{"compound": "La3SiN", "space_group": "Pnma", "method": "r²SCAN+rVV10", "lightness (L*)": 74, "CIE a*": -2, "b* value": 5, "chroma C*": 5}
{"compound": "tetragonal Y-Co-Zn compound Y2CoZn", "space_group": "P4/mmm", "method": "DFT (r2SCAN)", "⟨q_Bader⟩(Y) [e]": 1.45, "⟨q_Bader⟩(Co) [e]": -1.60, "⟨q_Bader⟩(Zn) [e]": -1.30}
{"compound": "monoclinic barium iridium trioxide", "space_group": "C2/c", "method": "DFT (r2SCAN)", "formation energy [eV/atom]": -1.8}
{"compound": "orthorhombic Zr-Co-Ir-Cu compound Zr8Co2IrCu", "space_group": "C222", "method": "DFT (r2SCAN)", "number of electrons in occupied 3d states per Cu atom": 9.6, "occupied Cu 3d band center relative to the Fermi level [eV]": -3.82}
{"compound": "rhombohedral potassium copper telluride K3CuTe2", "space_group": "R-3c", "method": "r²SCAN+rVV10", "energy separation ΔE to the next valence band [eV]": 0.00}
{"compound": "trigonal ytterbium manganese antimonide YbMn2Sb2", "space_group": "P-3m1", "method": "r²SCAN+rVV10", "density of electronic states at ε_F [per eV per atom]": 0.15}
{"compound": "monoclinic Ti4CN3", "space_group": "P2/c", "method": "DFT (r2SCAN)", "elastic stiffness constant C44 [GPa]": 217, "elastic stiffness constant C55 [GPa]": 210, "elastic stiffness constant C66 [GPa]": 204, "elastic stiffness constant C15 [GPa]": -9.2, "elastic stiffness constant C25 [GPa]": 15.1, "elastic stiffness constant C35 [GPa]": 2.5}
{"compound": "rhombohedral yttrium bismuth ruthenium oxide Y3BiRu4O14", "space_group": "R-3m", "method": "DFT (r2SCAN)", "number of electrons in occupied 4d states per Ru atom": 5.9, "centre of gravity of the occupied Ru 4d states with respect to the top of the valence band [eV]": -3.58, "number of electrons in occupied 2p states per O atom": 4.9, "centre of gravity of the occupied O 2p states with respect to the top of the valence band [eV]": -4.39}
{"compound": "Ce2CoTiS5", "space_group": "Cmc21", "method": "DFT (r2SCAN)", "electron effective mass along a [m0]": 2.2, "electron effective mass m_e* along the c direction [m0]": 4.9, "electron m* (∥ b) [m0]": 14}
{"compound": "V12Rh3Pt", "space_group": "Pmmm", "method": "DFT (r2SCAN)", "lightness (L*)": 86, "CIE a*": 0.00, "b* value": 5, "chroma C*": 5}
{"compound": "tetragonal vanadium telluride VTe4", "space_group": "P4/nbm", "method": "r²SCAN+rVV10", "shear modulus [GPa]": 15.7, "E [GPa]": 41.3, "transverse contraction ratio": 0.32, "ρ [g/cm^3]": 6.57, "K [GPa]": 28.2, "elastic anisotropy (universal index)": 22}
{"compound": "tetragonal Pd-Au-Zn compound Pd4Au4Zn", "space_group": "I4/mmm", "method": "DFT (r2SCAN)", "Zn quadrupolar coupling constant C_Q (absolute value) [MHz]": 3.64, "highest NQR transition frequency for Zn [MHz]": 1.09}